First-principles data

| Formula | Case | Theory | Remark | ICOHP before modification, averaged over the intact back bonds to the Si and Ti neighbors of surface Ti that goes on to bind 1 added F [eV] | Bond-averaged ICOHP after surface treatment for the surviving backbonds to Si and Ti of a surface Ti atom with 1 newly attached F [eV] |
|---|---|---|---|---|---|
| F-covered (11.5 per nm²) rearranged C54-TiSi2(001), starting from the bare surface | 1.57 nm^2 surface supercell | r2SCAN+rVV10 | a rebuilt layer, which a real surface needn't reach; from a provisional projection | -1.64 | -1.63 |